the study of adsorption in the RPA (on RPBE's orbitals and structures) gives the (001) surface of TaPd6Pt (I4/mmm) a RPA energy of atop CO relative to its most stable non-atop site of 0.49 eV and a random-phase approximation (RPA) energy of atop-bound H minus that at its lowest-energy alternative site of 0.38 eV.

the study of adsorption in the RPA (on RPBE's orbitals and structures) gives the (11-2) surface of Pd4AgGa (C2/m) a RPA energy of atop CO relative to its most stable non-atop site of 0.04 eV.

the study of adsorption in the RPA (on RPBE's orbitals and structures) gives orthorhombic Cu5 Pd6 Ta1 (001) (Pmmm) (sites: 2) a RPA energy of atop CO relative to its most stable non-atop site of -0.04 eV.

the study of adsorption in the RPA (on RPBE's orbitals and structures) predicts that beta1-NiZn (101) has a RPA energy of atop CO relative to its most stable non-atop site of -0.05 eV.

the study of adsorption in the RPA (on RPBE's orbitals and structures) predicts that orthorhombic As1 Zn1 Zr2 (001) (Amm2) (sites: 2) has a RPA energy of atop CO relative to its most stable non-atop site of 0.27 eV.

the study of adsorption in the RPA (on RPBE's orbitals and structures) predicts that trigonal C3 Ti1 Zr2 (11-22) (P-3m1) has a RPA energy of atop CO relative to its most stable non-atop site of 0.11 eV.

the study of adsorption in the RPA (on RPBE's orbitals and structures) predicts that hexagonal B2 Lu1 Ru3 (10-10) (P6/mmm) has a RPA energy of atop CO relative to its most stable non-atop site of 0.10 eV.

the study of adsorption in the RPA (on RPBE's orbitals and structures) gives hexagonal B1 La1 Pd1 Pt3 (0001) (P6/mmm) a RPA energy of atop CO relative to its most stable non-atop site of -0.08 eV.

the study of adsorption in the RPA (on RPBE's orbitals and structures) gives hexagonal Ni1 P2 W1 (0001) (P6<sub>3</sub>/mmc) a RPA energy of atop CO relative to its most stable non-atop site of -0.32 eV.

the study of adsorption in the RPA (on RPBE's orbitals and structures) gives the (10-11) surface of Mo2C (P-31m) a RPA energy of atop CO relative to its most stable non-atop site of 0.59 eV.

the study of adsorption in the RPA (on RPBE's orbitals and structures) predicts that the (001) surface of B19 MoRh (Pmma) has a RPA energy of atop CO relative to its most stable non-atop site of 0.01 eV.

the study of adsorption in the RPA (on RPBE's orbitals and structures) gives orthorhombic As3 Ni5 Sr1 (001) (Cmcm) a RPA energy of atop CO relative to its most stable non-atop site of -0.18 eV.

the study of adsorption in the RPA (on RPBE's orbitals and structures) gives the (001) surface of Pd4B (C2/c) a RPA energy of atop CO relative to its most stable non-atop site of 0.28 eV.

the study of adsorption in the RPA (on RPBE's orbitals and structures) predicts that the (001) surface of YPd5Ga2 (I4/mmm) has a RPA energy of atop CO relative to its most stable non-atop site of 0.10 eV.

the study of adsorption in the RPA (on RPBE's orbitals and structures) gives orthorhombic Lu2 Ni2 Pb1 (010) (Cmmm) a RPA energy of atop CO relative to its most stable non-atop site of 0.06 eV.

the study of adsorption in the RPA (on RPBE's orbitals and structures) gives orthorhombic B5 Ir2 Mo2 Pt1 (010) (Imm2) a RPA energy of atop CO relative to its most stable non-atop site of -0.62 eV.